{"formula": "V₃Se₂S₂", "sg": "Cm", "xc": "PBEsol", "DOS within ~0.4 eV of E_F [states/eV per atom]": 0.604, "degree of spin polarisation around E_F [%]": 12.98, "maximum local spin moment [Bohr magnetons]": 1.389, "ΔH_mix relative to V₃Se₄ (C2/m) and V₃S₄ (C2/m) [meV/atom]": 8.879}
{"formula": "Ga₃As₂Sb", "sg": "Cmc2₁", "case": "(110) facet, 4.0 Å thick film", "xc": "LDA", "remark": "doubtful: it includes the strain energy of another functional's geometry", "surface energy γ [J m⁻²]": 0.55}
{"formula": "Hf₂TiSe₆", "case": "two-dimensional crystal", "xc": "LDA", "calculated ε(lowest unoccupied) − ε(highest occupied) [eV]": 0.139}
{"formula": "InAl₅P₅Sb", "sg": "Cm", "case": "S incorporated on the P sublattice (S_P) (site 2 of 5), 1 of 15 replaced", "xc": "HSE06", "calculated largest spacing between adjacent energy levels near the Fermi level [eV]": 1.334, "calculated ε(lowest unoccupied) − ε(highest occupied) [eV]": 0.000}